DFT results

We ran PBE with spin-orbit coupling on BiCuHgS3 (Pc) and found that its bandgap with SOC (GGA-PBE) is 0.20 eV.